Computed values

Formula & System & Theory & Remark & C_Q (e²qQ/h) of ¹¹⁵In [MHz] \\
\hline
amorphous In-Ga-O with In:Ga = 2:1 & In atom (bonded to 5 O; 3.82 Å from the defect) at interstitial H (charge -1; as H on metal; nearest metals In at 2.0 Å, In at 2.0 Å, Ga at 3.0 Å, Ga at 3.2 Å and In at 3.5 Å) & LAK on r2SCAN geometries & such values missed their lab check, which had only other elements; a learned potential made the glass; usually not the lowest form at this charge; includes a lasting rearrangement of the glass & -130 \\
amorphous In-Zn-O with In:Zn = 2:1 & In atom (bonded to 5 O; 2.97 Å from the defect) at two interstitial H from a split H2 (charge 0; as one H on metal and a hydroxyl; the metals nearest to either H are Zn at 1.6 Å, Zn at 1.7 Å, In at 2.6 Å, Zn at 2.6 Å and In at 2.6 Å) & HSE06 on r2SCAN geometries & such values missed their lab check, which had only other elements; a learned potential made the glass & -234 \\
amorphous In-Zn oxide (In:Zn = 5:1) & In atom (bonded to 6 O; 3.77 Å from the defect) (the lower in coupling of 2 such) at an O vacancy holding two H (charge 0; as two H on metals; the missing O was bonded to 2 In and 1 Zn; nearest metals Zn at 2.0 Å, In at 2.2 Å, In at 2.5 Å, Zn at 2.7 Å and In at 3.5 Å) & LAK on r2SCAN geometries & such values missed their lab check, which had only other elements; a learned potential made the glass; includes a lasting rearrangement of the glass & -238 \\